Crystal; Symmetry; System; Functional; Remark; Result; experimental value
Au2Cu2In3Sn; Pmm2; +1% biaxial strain in the (001) plane; DFT-r2SCAN; -; "mean density of states in a window of roughly ±0.2 eV centred on E_F 0.317 states/eV per atom; E_strain 1.212 meV atom⁻¹; direction-averaged in-plane stress σ_ip (positive for tension) 1.008 GPa"; -
LiScSn; F-43m; -; DFT-PBEsol; -; bulk modulus 55 GPa; -
anticotunnite Na2S; -; -; vdW-DF-C09; -; average electron effective mass 0.25 m_0; -
N2NbTa; Pmc21; -; PET-OMat-S (machine-learned potential); -; E_form -0.79 eV/atom; -
Ga2AlAs3; R3; -; PBE+D3(BJ); -; V/N 23.3 Å3/atom; -
marcasite-type OsP2; -; +2% uniaxial deformation along [100], cell otherwise fixed; DFT-HSE06; -; theoretical lowest direct band-gap energy E_dir 1.812 eV; -
BrCl3K4; Pmmm; -2.4% isotropic strain within the (010) plane; DFT (LDA); -; "cell parameter a 3.606 Å; lattice parameter b 5.327 Å; cell length c 10.18 Å; D_calc 2.909 g/cm³; mean nearest-neighbour distance 3.095 Å; minimum first-shell coordination distance d_min of K 3.051 Å"; -
AlBiNi3; P-6m2; -; DFT-PBE; -; mean density of states in a window of roughly ±0.2 eV centred on E_F 0.620 states/eV per atom; -
cubic ZrO2; Fm-3m; at 6 GPa; GW (G0W0@PBE); -; theoretical band gap 4.80 eV; ZrO2 (cubic fluorite, Fm-3m) at ambient pressure: band gap = 5.8 eV (indirect)
KLiMnS2; I-4m2; -; DFT-PBE; "not the ground state; doubtful: it includes the strain energy of another functional's geometry"; E_form -1.03 eV/atom; -
Cd5S4Se; R3m; -; vdW-DF-C09; -; V/N 25.7 Å3/atom; -
pyrochlore In2Mn2O7; -; FM spin arrangement; SCAN; -; net spin moment 0.55 Bohr magnetons per atom; -